First-principles data

Task: estimate the r²SCAN+U result for cobalt(IV) oxide (CoO2) (I4_1/amd).
Answer: total magnetic moment per atom 0.00 μ_B/atom

Q: What does r²SCAN+rVV10 give for Th2C2Br (C2/m) (NSP calculation)?
A: The density is 9.16 g/cm³, the atomisation energy per atom is 6.83 eV per atom and the N(E_F) is 0.172 per eV per atom.